## W(110), with half a layer of O in threefold hollows (2×1), band of the symmetric N-C stretch of CH3 bonded to N (one mode per cell) at the reacting site after the step SiMe3(NMe2) → SiMe3* + NMe2*, 1.1 nm² cell
rev-vdW-DF2 results
remark: such values missed their lab check in r2SCAN+rVV10; the product may have lower forms
wave number (harmonic): 895 cm^-1